Simulation summary

compound; symmetry; case; functional; remark; initial-state Ga 2p binding-energy shift from the perfect crystal (mean over 3 atoms 3.1 Å from the defect's centre) [eV]; initial-state Ga 2p binding-energy shift from the perfect crystal (mean over 5 atoms 4.3 Å from the defect's centre) [eV]
zinc-blende GaAs; F-43m; As on Ga's site next to Se on As's site, charge +1; r²SCAN; "such values missed their lab check, which had only other elements; one k-point can split like atoms by about 0.3 eV"; 0.39; 0.33